First-principles data

PBE0-D3(BJ)//ωB97X-D3(BJ) gives gaseous dmp (name: 3-dimethylaminopropyl radical) (remark: not checked against measurements) a vertical ionization energy of 7.77 eV, an adiabatic ionization energy (the cation is rearranged) of 5.04 eV and an anion vertical detachment energy of 0.33 eV.
transition-state theory on PBEsol with r2SCAN+rVV10's prefactor predicts that isolated Ir(ads) at step B (triangular microfacet) of Cu(111) (remark: the same calculation in r2SCAN+rVV10 missed its lab check on barriers; the adatom is metastable, as it's lower once it enters or rearranges the surface) has a rate per path of hopping along the step's foot (25 °C) of 1000 s⁻¹, a rate per path of hopping along the step's foot (100 °C) of 76000 s⁻¹, a rate per path of hopping along the step's foot (250 °C) of 1e+07 s⁻¹ and a rate per path of hopping along the step's foot (400 °C) of 1.5e+08 s⁻¹.
PBE0-D3(BJ) gives the gas-phase reaction Bi(NMe2) → Bi + NMe2 (remark: a ground state's spin is unsure) a Bi-N distance to the leaving ligand in the reactant of 2.121 Å, a total Wiberg-Mayer bond order to the leaving ligand of 1.02, a relaxed force constant of the bond that breaks of 234 N/m, a Bader charge on the leaving ligand in the reactant of -0.44 e and an electronic dissociation energy to unrelaxed fragments of 157 kJ/mol.
r2SCAN ΔSCF gives an O atom (neighbours In at 2.04 Å (which has 5 O), In at 2.22 Å (5 O), In at 2.24 Å (6 O); 2.84 Å from the defect) at an O vacancy holding one H (charge -1; as H on metal; the missing O was bonded to 4 In; nearest metals In at 2.2 Å, In at 2.4 Å, In at 2.5 Å, In at 2.6 Å and In at 2.6 Å) in amorphous 10:1:1 indium-gallium-zinc oxide (remark: not checked against measurements; a learned potential made the glass; it may ionize in a larger cell; metals trap two of the electrons, and in HSE06 such forms are almost never as stable as charge +1; without the cell's charged background, about 0.2 eV higher per unit of positive charge) a core-level O 1s binding-energy shift (relative to its element's mean in the defect-free film) of -0.23 eV.
r2SCAN with spin–orbit coupling gives Pt5CdP (P4/mmm) (r2SCAN structure) a ballistic conductance per area (across the (001) plane) of 0.379 ×10¹⁵ S/m², a ballistic conductance per area (across the (100) plane) of 0.438 ×10¹⁵ S/m², a ballistic conductance per area (across the (110) plane) of 0.441 ×10¹⁵ S/m², a ballistic conductance per area (across the (101) plane) of 0.437 ×10¹⁵ S/m² and a ballistic conductance per area (across the (111) plane) of 0.445 ×10¹⁵ S/m².
r2SCAN with HSE06 band edges gives Pt on Si's site in diamond cubic Si (Fd-3m) (remark: spin-orbit coupling matters here, and is left out; less sure for a partly filled d or f shell; a charge may not be stable) a transition level above valence band (+2/+1) of 0.03 eV and a transition level below conduction band (+2/+1) of 1.11 eV. Measurements on Si (Fd-3m) find a defect level above the valence band of 0.08 eV (for Pt, double donor, substitutional) and a defect level above the valence band of 0.09 eV (single crystal, for Pt, double donor, +/++, substitutional, DLTS).
r2SCAN on r2SCAN+rVV10 geometries gives a surface O atom (bonded to 2 H and Zr; accepting an H bond from O, donating an H bond to O; 0.6 Å above the adsorbate-free surface's top heavy atom) beside reacted acetylacetone (enol) (split into C5H7O2 (on Zr) and H (on O)) on hydroxylated monoclinic ZrO2(-111), with 4.5 bridging OH per nm² (coverage 0.75 per nm²) (remark: other products may be lower) a Bader charge of O (ground state) of -1.34 e and a Bader charge of O (with the core hole, counting its charge) of -0.89 e.
ωB97M-V//ωB97X-D3(BJ) gives the gas-phase dissociative electron attachment e⁻ + Mo(CO)2(CNMe) → Mo(CO)(CNMe)⁻ + CO (CNMe: methyl isocyanide) (remark: not checked against measurements) a thermochemical threshold energy at 0 K of 1.43 eV.
transition-state theory on optB88-vdW//r2SCAN+rVV10 gives the reaction Hf(NMe2)4 → Hf(NMe2)3* + NMe2* (Hf(NMe2)4 = tetrakis(dimethylamido)hafnium) at a full inhibitor layer of 3-hexyne (bound by hexyne → C6H9* + ½ H2; 3.2 per nm²) on Ru(0001) (clean surface) (surface cell area 1.57 nm², p = 10 Pa) (remark: not checked against measurements; from a constrained structure, not a true saddle; with estimated vibrations) a log10 of the rate constant of the reaction from the adsorbed state in s⁻¹ (250 °C) of -25.5.
HSE06 on r2SCAN geometries gives a Ga atom (bonded to 4 O; 3.80 Å from the defect) at an O vacancy holding one H (charge +1; as H on metal; the missing O was bonded to 2 In and 1 Ga; nearest metals In at 2.0 Å, In at 2.4 Å, Ga at 2.4 Å, Ga at 3.2 Å and Zn at 3.5 Å) in amorphous 3:1:2 indium-gallium-zinc oxide (remark: such values missed their lab check; a learned potential made the glass) a quadrupole coupling C_Q of ⁷¹Ga of 23.4 MHz.
transition-state theory on ωB97M-V//r2SCAN+rVV10 predicts that the reaction Ru(dmbd)(CO)3 → Ru(dmbd)(CO)2* + CO (Ru(dmbd)(CO)3 = tricarbonyl(2,3-dimethylbutadiene)ruthenium) on amorphous Al2O3 with 7.2 OH per nm² (1.11 nm² cell, gas at 10 Pa) (remark: r2SCAN+rVV10 missed its lab check on sticking probabilities; one patch of a glass that a learned potential made; the slab has a lower form) has a Arrhenius activation energy of the reaction from the adsorbed state (250 °C) of 1.44 eV, a log10 of the rate constant of the reaction from the adsorbed state in s⁻¹ (250 °C) of -1.1, a log10 of the reverse rate constant in s⁻¹ (250 °C) of 6.2 and a log10 of the reaction probability per collision (250 °C) of -10.7.
r2SCAN+rVV10 predicts that a free-standing (0001) film of 6 cation layers cut from wurtzite (P63mc) ZnO (2×2 cell, with 2 × (NH2⁻ added on the positive face and H⁺ added on the negative face) per 36 Å² cell) (remark: not checked against measurements) has an effective coordination number in cation layer 1 (counted from the polarization's positive face) of 4.0, an effective coordination number in cation layer 2 (counted from the polarization's positive face) of 4.0, an effective coordination number in cation layer 3 (counted from the polarization's positive face) of 4.0, an effective coordination number in cation layer 4 (counted from the polarization's positive face) of 4.0, an effective coordination number in cation layer 5 (counted from the polarization's positive face) of 4.0 and an effective coordination number in cation layer 6 (counted from the polarization's positive face) of 3.8.
TASK on r2SCAN+rVV10 geometries gives tetragonal (P4mm) BaTiO3(001) sandwiched between short-circuited Rh(001) electrodes (16 cation planes thick, ending in TiO2 below and BaO above, fcc Rh strained to fit the film, abrupt single-domain model, polarized toward the top interface) (remark: the same calculation in HSE06 missed its lab check) an electron barrier (interface that the polarization points away from) of 0.59 eV, an electron barrier (interface that the polarization points toward) of 0.90 eV, a hole barrier (interface that the polarization points away from) of 2.04 eV and a hole barrier (interface that the polarization points toward) of 1.73 eV.
ωB97M-V without VV10//ωB97X-D3(BJ) predicts that gaseous ZrOCl2 (name: dichlorooxozirconium) has a dipole moment of 2.06 D.
rev-vdW-DF2//r2SCAN+rVV10 predicts that the reaction Hf(NMe2)4 → HfC8H24N4(H)* (in which the surface's O-H bond parts, with what it took from the surface in brackets; Hf(NMe2)4 = tetrakis(dimethylamido)hafnium) at a full inhibitor layer of ethanol (bound by EtOH + OH* → C2H5O* + H2O; 5.9 per nm²) on amorphous HfO2 film surface with an areal OH density of 6.7/nm² (1.19 nm² supercell) (remark: not checked against measurements; one patch of a glass that a learned potential made) has a transition-state energy (relative to the separated reactants) of 1.75 eV, an activation barrier (from the adsorbed state) of 2.43 eV and a shift of the transition-state energy by the inhibitor (inhibited less uninhibited surface, each at its best site) of 3.63 eV.
r2SCAN+rVV10 with HSE06 band edges + a hydrogenic model with r2SCAN's band mass gives Bi_Te in hexagonal molybdenum(IV) telluride (remark: spin-orbit coupling matters here, and is left out; this method missed its lab check) a transition level above valence band (0/-1) of 0.08 eV and a transition level below conduction band (0/-1) of 1.11 eV.
harmonic transition-state theory on r2SCAN+rVV10//rev-vdW-DF2 gives the reaction MoO(HCl)(NH2)* → MoO(NH2)* + HCl* on Mo/N-terminated β-Mo2N(001) (remark: the same calculation in rev-vdW-DF2 missed its lab check on barriers; only an estimate, as no saddle converged) a log10 of the backward rate constant in s⁻¹ (300 °C, per site at unit coverages) of 4.4.
ωB97X-D3(BJ) gives gaseous TiO(OH)2 (name: dihydroxooxotitanium) a zero-point energy of 0.805 eV, a lowest harmonic wavenumber of 57 cm-1 and a highest harmonic wavenumber of 3940 cm-1.
DFT (r2SCAN) predicts that a Ga atom (bonded to 5 O; 3.72 Å from the defect) at interstitial H (charge -1; as H on metal; nearest metals Zn at 1.8 Å, In at 1.9 Å, Zn at 2.5 Å, In at 3.4 Å and Zn at 3.5 Å) in InGaZnO4 (amorphous, quench rate = 3 K/ps) (remark: not checked against measurements; a learned potential made the glass; usually not the lowest form at this charge; includes a lasting rearrangement of the glass; without the cell's charged background, about 0.2 eV higher per unit of positive charge; with the core hole its sign may differ) has an initial-state Ga 1s binding-energy shift (relative to its element's mean in the defect-free film) of -0.03 eV and an initial-state Ga 1s binding-energy shift (relative to the same atom without the defect) of 0.09 eV.
r2SCAN+rVV10 predicts that few-layer WSe2 (4 layers) with AbA CaC AcA CaC stacking order (stacking sequence read from the bottom up, capital letters denote anions) (remark: not checked against measurements) has a mean electrostatic potential at layer 2's atoms minus layer 1's (from the bottom) of 54.5 mV, an electron transfer upward from layer 1 to layer 2 of -1.52 ×10¹² cm⁻², a mean electrostatic potential at layer 3's atoms minus layer 2's (from the bottom) of 0.4 mV, an electron transfer upward from layer 2 to layer 3 of 0.01 ×10¹² cm⁻², a mean electrostatic potential at layer 4's atoms minus layer 3's (from the bottom) of -7.2 mV and an electron transfer upward from layer 3 to layer 4 of 0.09 ×10¹² cm⁻².
RPBE on r2SCAN geometries predicts that Al on Ta's site in amorphous Ta2N (mean over sites) (remark: not checked against measurements; a learned potential made the glass) has a substitution energy (against bulk Al and bulk Ta) of 0.53 eV.
rev-vdW-DF2 predicts that the elementary step MoO2Cl2* + * → MoOCl2* + O* on Mo(110) (remark: the saddle has no imaginary mode on a rigid slab; it probably has a faster way to split; further bonds break past the saddle) has a Mo-O distance in the transition state (breaking bond) of 2.79 Å, a net Bader charge on the adsorbate in the transition state of -2.25 e and a zero-point correction to the forward barrier of -0.01 eV.
RPBE predicts that Au(111) under 3% of biaxial compression has a work function of 5.06 eV.
PBEsol ΔSCF on r2SCAN+rVV10 geometries gives a C atom (bonded to 2 O and C) of intact adsorbed acetic acid on bare Co(0001) slab (surface concentration Γ = 1.19 nm⁻²) a core-level C 1s binding energy (from the Fermi level, calibrated to one measured line) of 287.49 eV.